Calculated properties

AgMnO₂ [No. 166] / PBEsol / crystal density: 7.217 g cm⁻³ / mean distance to the closest neighbouring atom: 1.998 Å / a-axis length: 2.829 Å / cell parameter along the c axis: 19.40 Å / ⟨d⟩ from the Mn site to its 6 NNs: 1.928 Å
HfSiC₂ [No. 156], P3m1 ordered phase, 38% dissimilar pairs / PBE / crystal density: 7.212 g cm⁻³ / mean distance to the closest neighbouring atom: 1.980 Å / a-axis length: 3.327 Å / cell parameter along the c axis: 22.16 Å
Hg2Re2O7 [Fd-3m] / PBEsol / crystal density: 10.56 g cm⁻³ / mean distance to the closest neighbouring atom: 2.019 Å / a-axis length: 10.37 Å / ⟨d⟩ from the Hg site to its 2 NNs: 2.245 Å
Ni2NBr [P3m1] / PBEsol / crystal density: 6.366 g cm⁻³ / mean distance to the closest neighbouring atom: 1.960 Å / a-axis length: 3.237 Å / cell parameter along the c axis: 6.073 Å / mean first-shell distance ⟨R⟩ for the Ni site: 1.839 Å
Hf2ZrNbO8 [I-42m] / PBEsol / crystal density: 8.569 g cm⁻³ / mean distance to the closest neighbouring atom: 2.034 Å / a-axis length: 5.033 Å / cell parameter along the c axis: 10.24 Å / ⟨d⟩ from the Nb site to its 4 NNs: 1.989 Å
Ge₂Sn₃ [No. 166] / r2SCAN / crystal density: 5.467 g cm⁻³ / mean distance to the closest neighbouring atom: 2.671 Å / a-axis length: 4.405 Å / cell parameter along the c axis: 54.37 Å / ⟨d⟩ from the Sn site to its 4 NNs: 2.755 Å
Sc₃InN₄ [No. 12], C2/m ordered phase, 46% dissimilar pairs / PBEsol / crystal density: 5.511 g cm⁻³ / mean distance to the closest neighbouring atom: 2.229 Å / a-axis length: 11.08 Å / cell parameter along the b axis: 6.370 Å / cell parameter along the c axis: 5.539 Å / conventional unit-cell parameter β: 109.5 °
AlSb [No. 216] / PBE / crystal density: 4.109 g cm⁻³ / mean distance to the closest neighbouring atom: 2.693 Å / a-axis length: 6.218 Å / ⟨d⟩ from the Al site to its 4 NNs: 2.693 Å; vs experimental value: density 4.22 g/cm³ (zincblende), a = 6.136 Å (zincblende, 298 K)
B1 LaTe / PBEsol / crystal density: 6.797 g cm⁻³ / mean distance to the closest neighbouring atom: 3.193 Å / a-axis length: 6.386 Å / ⟨d⟩ from the La site to its 6 NNs: 3.193 Å; vs experimental value: density 6.68 g/cm³ (cubic, theoretical density), a = 6.43 Å (NaCl structure, X-ray powder diffraction)
SnSiO₄ [No. 65] / PBE / crystal density: 5.719 g cm⁻³ / mean distance to the closest neighbouring atom: 1.853 Å / a-axis length: 6.326 Å / cell parameter along the b axis: 6.503 Å / cell parameter along the c axis: 2.976 Å / ⟨d⟩ from the Sn site to its 6 NNs: 2.057 Å
Ba2PtCdC6 [Fm-3m] / PBEsol / crystal density: 6.728 g cm⁻³ / mean distance to the closest neighbouring atom: 2.262 Å / a-axis length: 8.644 Å / ⟨d⟩ from the Pt site to its 6 NNs: 2.030 Å
Ga₂AlB₃As₆ [No. 38] / PBE+D3(BJ) / crystal density: 4.014 g cm⁻³ / mean distance to the closest neighbouring atom: 2.184 Å / a-axis length: 7.205 Å / cell parameter along the b axis: 3.786 Å / cell parameter along the c axis: 19.67 Å / ⟨d⟩ from the As site to its 3 NNs: 2.185 Å
Hf₃Pb₃C₄Ge₂ [No. 156] / r2SCAN+rVV10 / crystal density: 9.462 g cm⁻³ / mean distance to the closest neighbouring atom: 2.284 Å / a-axis length: 3.606 Å / cell parameter along the c axis: 21.04 Å / mean first-shell distance ⟨R⟩ for the Hf site: 2.167 Å
SbB₂N₃ [No. 187] / PBE+D3(BJ) / crystal density: 4.274 g cm⁻³ / mean distance to the closest neighbouring atom: 1.721 Å / a-axis length: 2.728 Å / cell parameter along the c axis: 22.35 Å / ⟨d⟩ from the Sb site to its 3 NNs: 2.011 Å
Hg₄ICl₇ [No. 6] / LDA / crystal density: 6.316 g cm⁻³ / mean distance to the closest neighbouring atom: 2.509 Å / cell parameter along the b axis: 3.806 Å / cell parameter along the c axis: 9.752 Å / conventional unit-cell parameter β: 93.17 °
CoIrAl₂ [No. 51] / PBEsol / crystal density: 9.911 g cm⁻³ / mean distance to the closest neighbouring atom: 2.497 Å / a-axis length: 5.109 Å / cell parameter along the b axis: 3.934 Å / cell parameter along the c axis: 5.087 Å / ⟨d⟩ from the Ir site to its 11 NNs: 2.638 Å
HfTi₂SiO₈ [No. 47] / r2SCAN / crystal density: 5.738 g cm⁻³ / mean distance to the closest neighbouring atom: 1.904 Å / a-axis length: 2.959 Å / cell parameter along the b axis: 6.464 Å / cell parameter along the c axis: 6.511 Å / ⟨d⟩ from the Ti site to its 6 NNs: 1.971 Å
Pb₃O₂Se [No. 139] / PBEsol / crystal density: 9.408 g cm⁻³ / mean distance to the closest neighbouring atom: 2.520 Å / a-axis length: 3.981 Å / cell parameter along the c axis: 16.31 Å / mean first-shell distance ⟨R⟩ for the Pb site: 2.701 Å
ZrV₃Si₈ [No. 8] / PBEsol / crystal density: 4.766 g cm⁻³ / mean distance to the closest neighbouring atom: 2.473 Å / a-axis length: 6.876 Å / cell parameter along the b axis: 7.248 Å / cell parameter along the c axis: 6.780 Å / conventional unit-cell parameter β: 104.8 °
W5Co3Pt2 [P4/mmm] / PBE / crystal density: 17.48 g cm⁻³ / mean distance to the closest neighbouring atom: 2.642 Å / a-axis length: 2.698 Å / cell parameter along the c axis: 19.39 Å / mean first-shell distance ⟨R⟩ for the W site: 2.751 Å
MgCdZn2O4 [P3m1], P3m1 order with 30% unlike pairs / PBE / crystal density: 5.126 g cm⁻³ / mean distance to the closest neighbouring atom: 2.017 Å / a-axis length: 3.362 Å / cell parameter along the c axis: 21.94 Å
HfZrNb₂N₄ [No. 10] / PBEsol / crystal density: 9.645 g cm⁻³ / mean distance to the closest neighbouring atom: 2.216 Å / a-axis length: 5.437 Å / cell parameter along the b axis: 3.151 Å / cell parameter along the c axis: 5.454 Å / conventional unit-cell parameter β: 109.6 °
KScTi₂O₆ [No. 123] / PBE / crystal density: 3.960 g cm⁻³ / mean distance to the closest neighbouring atom: 2.075 Å / a-axis length: 3.880 Å / cell parameter along the c axis: 7.683 Å / ⟨d⟩ from the Sc site to its 12 NNs: 2.603 Å
Ge₂SSe [No. 11] / rev-vdW-DF2 / crystal density: 4.768 g cm⁻³ / mean distance to the closest neighbouring atom: 2.493 Å